Simulation summary

CdInGaSe4 [I-4] was studied in r2SCAN (remark: doubtful: it includes the strain energy of another functional's geometry), where its mixing enthalpy with respect to I-4 CdIn2Se4 and I-4 CdGa2Se4 equals 0.064 meV per atom.